First-principles data

crystal	space group	method	remark	highest-frequency Γ mode without LO–TO splitting [cm⁻¹]
Fe5Pt4Co	P4/mmm, no. 123	PET-OMat-S (machine-learned potential)	without LO-TO splitting	250
Fe5Ni7	C2/m, no. 12	PET-OMat-S (machine-learned potential)	without LO-TO splitting	287